Q: What does LDA give for a (111)-oriented L12 PdPt$_3$ surface (11.4 Å film)?
A: The calculated E$_g$ is 0.00 eV.

Task: estimate the PBEsol result for MgZn2Te3 (P3m1).
Answer: calculated largest energy gap near the Fermi level 1.303 eV and calculated occupied-unoccupied gap 1.303 eV

Task: estimate the PBEsol result for neutral N in an interstitial position ($\mathrm{N_{i}}$) in ullmannite-type PdSbSe (24-atom cell, from the pure elements).
Answer: formation energy E$_f$ 2.75 eV

Q: What does rev-vdW-DF2 give for a Sb-on-Te substitution ($\mathrm{Sb_{Te}}$) in 2H-molybdenum ditelluride (P6$_3$/mmc) (1 in 16)?
A: The ΔE$_{sub}$ is 1.10 eV.

Task: estimate the PBEsol result for a neutral B interstitial in Ti3CN2 (P-3m1) (24-atom cell).
Answer: N(E) within ~0.4 eV of E$_F$ 0.336 states/eV per atom

Q: What does vdW-DF-cx give for a (110)-oriented FeCo$_2$Ni surface (P4/mmm) (5.2 Å film) (remark: doubtful: it includes the strain energy of another functional's geometry)?
A: The specific surface energy is 2.94 J/m2.

Q: What does PBE+D3(BJ) give for a neutral Se vacancy ($\mathrm{V_{Se}}$) in ordered MoSSe$_{0.5}$Te$_{0.5}$ (P3m1) (24-atom cell, from the pure elements)?
A: The formation energy E$_f$ is 3.12 eV.

Task: estimate the PBE result for a (11$\bar{2}$0)-oriented Ga$_2$AlP$_2$As surface (P3m1) (9.8 Å film).
Answer: calculated lowest direct bandgap 1.242 eV

Q: What does HSE06@PBE give for WMo$_2$S$_6$ (Cm)?
A: The calculated E$_g$ is 1.30 eV.

Task: estimate the PBEsol result for a (100)-oriented HfMoO$_5$ surface (Pmn2$_1$) (5.7 Å film).
Answer: valence band maximum below the vacuum level 6.87 eV

Task: estimate the PBEsol result for Fe$_3$Co$_2$ (Fmmm) (remark: doubtful).
Answer: N(E) within ~0.2 eV of E$_F$ 1.178 states/eV per atom

Q: What does rSCAN give for Al$_3$B$_5$N$_8$ (Cm)?
A: The calculated largest energy gap near the Fermi level is 3.736 eV and the calculated occupied-unoccupied gap is 3.736 eV.